Calculations on the reaction CH3N(CH3)CH2CHN(CH2)CH3* → CH3N(CH3)CH2CN(CH2)CH3* + H* on Al/Co-terminated CoAl(110) with harmonic transition-state theory on optB88-vdW//rev-vdW-DF2 (remark: the same calculation in rev-vdW-DF2 missed its lab check on barriers) yield a base-10 logarithm of the forward reaction rate constant in s⁻¹ at 200 °C of 7.3, a base-10 logarithm of the forward reaction rate constant in s⁻¹ at 300 °C of 8.4, a base-10 logarithm of the forward reaction rate constant in s⁻¹ at 400 °C of 9.1 and a lg(k<sub>rev</sub>/s⁻¹) at 300 °C, site-normalised, unit coverages of 5.2.

With HSE06, we obtain for the Mo<sub>i</sub> defect in cubic yttrium(III) oxide (remark: a lower state may be missing; this method missed its lab check on levels) a zero-phonon line (ZPL) for hole capture at q = +2 of 2.95 eV, a structural relaxation energy after a defect of charge +2 captures a hole of 0.97 eV, an average phonon energy ⟨ħω⟩ for hole trapping at a defect of charge +2 of 60 meV, a lower limit on the Huang–Rhys factor for hole capture by a center of charge +2 of 16.2, a classical nonradiative hole-trapping barrier (defect charge +2 before capture) of 1.02 eV and a vertical emission energy for radiative hole capture by the +2 state of 1.99 eV.

With LDA, we obtain for antipolar orthorhombic (Pbca) Hf0.5Zr0.5O2 with Gd on 6.25% of the cation sites and compensating vacancies on 1.56% of the O sites (clamped to the polar phase's (001) plane at 0% biaxial strain, in its own lowest orientation, one quasi-random Hf15Zr15Gd2O63 cell) (remark: not checked against measurements; 4f levels left out) a calculated E<sub>gap</sub> (counting any defect levels) of 3.46 eV.

With ωB97X-D3(BJ), we obtain for gaseous SbOBr (name: bromooxoantimony) a zero-point energy of 0.086 eV.

With LC-ωPBE-D3(BJ)/SMD//B3LYP-D4, we obtain for the wet-etch step in which OH⁻(aq) breaks the Si-Si bond of Si(GeH<sub>3</sub>)<sub>2</sub>(OH)-SiH<sub>3</sub> (cluster model of SiGe) (explicit solvation by 3 further H2O, 1 mol dm⁻³ etchant, by an associative mechanism) (remark: this method missed its lab check; the change with temperature is unreliable) a log₁₀(k<sub>TST</sub>/s⁻¹) per bond (80 °C, [etchant] = 1 M) of 3.4.

Calculations on a Si dangling bond (backed by three O) with added CH3 near the interface of SiO2 on Si(001) (at a depth of 3.1 Å in amorphous SiO<sub>2</sub> from interface 1) with HSE06 (remark: one site in one model; shallow levels aren't counted; a lower structure may be missing) yield a charge state stable for all Fermi levels in the Si band gap of 0.00 e.

Calculations on gaseous SeH(NH2) (name: amidohydridoselenium) with binary-encounter-Bethe (BEB) theory on Hartree-Fock orbitals with an ωB97M-V threshold (remark: not checked against measurements) yield a total electron-impact ionization cross section Q<sub>ion</sub>(70 eV) of 7.09 Å², a total electron-impact ionization cross section Q<sub>ion</sub>(100 eV) of 6.73 Å², a total electron-impact ionization cross section Q<sub>ion</sub>(200 eV) of 5.15 Å², a total electron-impact ionization cross section Q<sub>ion</sub>(500 eV) of 2.94 Å² and a total electron-impact ionization cross section Q<sub>ion</sub>(1000 eV) of 1.76 Å².

Calculations on a free-standing (100) nanofilm (thickness 0.83 nm) of IrSi (iridium monosilicide) in Pnma (9 atomic layers thick, Si surface and Ir subsurface layers on each side, 1.00 Å apart before relaxation) with r2SCAN (remark: this method missed its lab check on elements' work functions) yield a work function of 5.07 eV.